DFT results

## LaSrZn₂Sn₂ (P-3m1, No. 164)
PET-OMat-S (machine-learned potential) results
frequency of the lowest Γ-point optical mode (negative values denote imaginary frequencies): 59.60 cm⁻¹